## rhombohedral boron nitride, substitutional O impurity at the N site, 1 in every 32 substituted
SCAN+rVV10 results
remark: doubtful: the moment doesn't fit the electron count, so bands are partly filled on this k-mesh
total spin moment ms of the cell: 0.705 Bohr magnetons
maximum spin magnetic moment on a single atom: 0.046 Bohr magnetons

## Fe₈Mn₃Si₅ (space group Pm3̄m, No. 221)
MS-PBEl results
D(E) averaged from about 0.4 eV below to about 0.4 eV above EF: 0.515 states/eV per atom
spin polarization ratio near the Fermi energy: 97.80 %
maximum spin magnetic moment on a single atom: 2.710 Bohr magnetons

## Ir3ZnGa2 (space group P4/mmm)
GGA-PBEsol results
formation energy: -0.37 eV atom⁻¹

## Ag₂Ba₄N (space group P2₁/m, No. 11), (010) surface, d_slab = 11.5 Å
optB88-vdW results
remark: doubtful: it includes the strain energy of another functional's geometry
surface energy σ: 0.40 J m⁻²

## Hf5Se4 (space group I4/m), I substituting for Se, 1 in 12
PET-OMat-S (machine-learned potential) results
substitution energy E_sub: 1.85 eV

## NaFeH3 (space group P63/mmc)
r²SCAN results
total magnetic moment per atom: 0.40 μ_B/atom

## calcium selenate (space group Cmce, No. 64), substitutional Te impurity at the Se site, 1 in every 4 substituted
HSE results
calculated largest spacing between adjacent energy levels near the Fermi level: 5.083 eV
calculated occupied-unoccupied gap: 5.083 eV

## PtLaBN (space group P4/nmm, No. 129), (100) surface, d_slab = 3.8 Å
GGA-PBEsol results
surface energy σ: 1.54 J m⁻²